First-principles data

At the WC level, ordered Hf<sub>0.5</sub>Zr<sub>0.5</sub>O<sub>2</sub>(110) [I4<sub>1</sub>/a, No. 88] (7.2-Å-thick slab) (remark: doubtful: it includes the strain energy of another functional's geometry) shows an E<sub>surf</sub> of 1.11 J m-2.
According to PET-OMAD-S (machine-learned potential), GeSi<sub>2</sub>N<sub>4</sub>(010) [P2<sub>1</sub>/m, No. 11] (4.4-Å-thick slab) has an E<sub>surf</sub> of 2.66 J m-2.
Experiment gives SiO2 (amorphous) a mean surface energy of 0.259 J/m² (296 K, surface enthalpy, dried precipitated silica gel, heat of solution calorimetry). At the non-SCC DFTB (tight binding) level, the (100) surface of SiO2 [I41/amd] (7.0 Å film) shows an E<sub>surf</sub> of 0.81 J m-2.
At the PET-MAD-S 1.6 (machine-learned potential) level, V<sub>3</sub>B<sub>4</sub>(100) [Immm, No. 71] (5.9-Å-thick slab) shows an E<sub>surf</sub> of 4.06 J m-2.
According to PBE, PbSn<sub>2</sub>SSe<sub>2</sub>(10-10) [P-3m1, No. 164] (10.9-Å-thick slab) has an E<sub>surf</sub> of 0.35 J m-2.
At the LDA level, the (010) surface of Pd2SiGe [Pmc21] (18.5 Å film) (remark: doubtful: it includes the strain energy of another functional's geometry) shows an E<sub>surf</sub> of 1.95 J m-2.
According to PBE, a (101)-oriented surface of Co<sub>2</sub>B (dicobalt boride) [I4/mcm, No. 140] (7.9-Å-thick slab) (remark: doubtful: it includes the strain energy of another functional's geometry) has an E<sub>surf</sub> of 2.90 J m-2.
At the PBEsol level, CrB-type niobium monoboride(001) (6.3-Å-thick slab) (remark: doubtful: it includes the strain energy of another functional's geometry) shows an E<sub>surf</sub> of 3.58 J m-2.
According to PBEsol, alpha-tantalum hemicarbide(10-10) (10.8-Å-thick slab) (remark: doubtful: it includes the strain energy of another functional's geometry) has an E<sub>surf</sub> of 4.09 J m-2.
According to PBE, thortveitite-type cadmium pyrovanadate(110) (16.3-Å-thick slab) (remark: doubtful: it includes the strain energy of another functional's geometry) has an E<sub>surf</sub> of 0.31 J m-2.
At the PET-OMat-S (machine-learned potential) level, the (010) surface of C2GeSi5 [Cm] (10.6 Å film) shows an E<sub>surf</sub> of 1.04 J m-2.
According to PBE+D3, AgCu<sub>2</sub>AuSn<sub>2</sub>(100) [I4mm, No. 107] (8.4-Å-thick slab) (remark: doubtful: it includes the strain energy of another functional's geometry) has an E<sub>surf</sub> of 1.13 J m-2.
According to PET-OMAD-S+D3(BJ) (machine-learned potential), a (110)-oriented surface of CdTe (cadmium telluride) (13.8-Å-thick slab) has an E<sub>surf</sub> of 0.48 J m-2.
At the MEAM (force field) level, CoNi<sub>2</sub>Al<sub>3</sub>(10-10) [P-3m1, No. 164] (7.0-Å-thick slab) shows an E<sub>surf</sub> of 1.62 J m-2.
At the r2SCAN level, a (010)-oriented surface of NaBiS<sub>2</sub> (sodium bismuth sulfide) [Fdd2, No. 43] (8.8-Å-thick slab) (remark: doubtful: it includes the strain energy of another functional's geometry) shows an E<sub>surf</sub> of 0.30 J m-2.
According to LDA, a (100)-oriented surface of LiFeAs (lithium iron arsenide) [P4/nmm, No. 129] (5.6-Å-thick slab) (remark: doubtful: it includes the strain energy of another functional's geometry) has an E<sub>surf</sub> of 1.69 J m-2.